* Y5Mg (R32): r²SCAN formation energy 0.03 eV per atom
* CuCo2O4 (I41/amd): r2SCAN+U theoretical density 6.34 g/cm3, E_compound − E_competing phases 21 meV per atom
* LaCo₄Si₄ (I4/m): PBE bulk modulus B 149 GPa
* (S₄)(BBr₄)₂ (P-1): r2SCAN+rVV10 mean atomic volume 27.4 Å³/atom
* NaEuO₂ (R-3m): HISS calculated HISS band gap 4.74 eV, offset of the lowest direct gap above the band gap calculated with HISS 0.41 eV
* P₂SeS (Cc): r2SCAN+D4 formation energy -0.10 eV per atom
* K3(BH4)(B12H12) (R3): r²SCAN magnetization M 0.00 μ_B/atom
* BaMgCdAs2 (I-4m2): r²SCAN formation energy -0.94 eV per atom
* BiAsS₃ (R3c): HSE06+D3 calculated direct band gap 1.07 eV, calculated band-gap energy (incl. SOC) 0.35 eV, theoretical density 5.15 g/cm3, E_compound − E_competing phases 73 meV per atom
* Fe₃Co₂RhSi₂ (P-4m2): r²SCAN formation energy -0.42 eV per atom
* actinium oxyfluoride (R-3m): r2SCAN+rVV10 theoretical density 8.26 g/cm3, E_compound − E_competing phases -55 meV per atom, atomization energy per atom 6.70 eV per atom [experiment: AcOF (Fm-3m): density 8.28 g/cm³ (298 K)]
* AuCrS₂ (R-3m): r²SCAN theoretical density 6.74 g/cm3, E_compound − E_competing phases -62 meV per atom, atomization energy per atom 3.96 eV per atom